Calculated properties

monoclinic ScBr<sub>2</sub>I [C2/m] was studied in vdW-DF2 (remark: doubtful), where its electron effective mass equals 1.59 m_e.
Within r²SCAN, orthorhombic KZnAuSe<sub>2</sub> [Cmme] is found to have an electron effective mass of 0.35 m_e.
Within LDA, tetragonal LaSi<sub>2</sub>NbO<sub>8</sub> [I-4m2] (remark: doubtful) is found to have an electron effective mass of 3.13 m_e.
BaSbAsO6 [P312] was studied in LDA, where its electron effective mass equals 0.43 m_e.
Within vdW-DF2, monoclinic Cs<sub>3</sub>RbCu<sub>2</sub>As<sub>2</sub> [Pm] is found to have an electron effective mass of 0.23 m_e.
Cu2MgSiS4 [I-42m] was studied in AK13 (remark: doubtful), where its electron effective mass equals 1.15 m_e.
orthorhombic HfTi<sub>2</sub>Ru<sub>3</sub>Al<sub>6</sub> [Imm2] was studied in MGGAC (remark: doubtful), where its electron effective mass equals 0.42 m_e.
MgSc2SnN4 [I-42m] was studied in r²SCAN, where its electron effective mass equals 0.35 m_e.
trigonal Cd<sub>2</sub>HgZn<sub>3</sub>S<sub>6</sub> [P3m1] was studied in LDA, where its electron effective mass equals 0.09 m_e.
trigonal InGa<sub>3</sub>Al<sub>2</sub>P<sub>6</sub> [P3m1] was studied in r²SCAN, where its electron effective mass equals 0.20 m_e.
Within LDA, AlSbSiSe [P3m1] is found to have an electron effective mass of 0.16 m_e.
Within rVV10, trigonal Mg<sub>2</sub>Sc<sub>2</sub>S<sub>2</sub>Se<sub>3</sub> [P-3m1] is found to have an electron effective mass of 4.27 m_e.
Within LDA, cubic LiTiIrSn [F-43m] is found to have an electron effective mass of 0.84 m_e.
Within HISS, trigonal InAl<sub>5</sub>As<sub>3</sub>P<sub>3</sub> [P3m1] is found to have an electron effective mass of 0.32 m_e.
monoclinic Pt<sub>2</sub>Ge<sub>2</sub>TeS [P2<sub>1</sub>] was studied in r²SCAN, where its electron effective mass equals 0.35 m_e.
cubic Rb<sub>3</sub>BiSe<sub>4</sub> [I-43m] was studied in BEEF-vdW, where its electron effective mass equals 0.80 m_e.
trigonal Hf<sub>2</sub>PtS<sub>6</sub> [P-3m1] was studied in TASK, where its electron effective mass equals 0.62 m_e.
Within PBEsol, orthorhombic RbHg<sub>2</sub>InSe<sub>4</sub> [I222] is found to have an electron effective mass of 0.26 m_e.
monoclinic MgCdSeTe [Cc] was studied in TASK, where its electron effective mass equals 0.23 m_e.
Within mBEEF, triclinic Na<sub>2</sub>InAsIBr<sub>5</sub> [P1] (remark: doubtful) is found to have an electron effective mass of 0.84 m_e.
Within r²SCAN, ScCu2GaO4 [P-3m1] is found to have an electron effective mass of 0.49 m_e.
orthorhombic Ga<sub>2</sub>Al<sub>4</sub>P<sub>3</sub>As<sub>3</sub> [Pmm2] was studied in LDA (remark: doubtful), where its electron effective mass equals 0.33 m_e.
orthorhombic ZnBiI [Cmcm] was studied in HSE06+D3(BJ), where its electron effective mass equals 0.10 m_e.
Within r²SCAN, monoclinic CsRbLi<sub>2</sub>BrCl<sub>3</sub> [Cm] is found to have an electron effective mass of 0.45 m_e.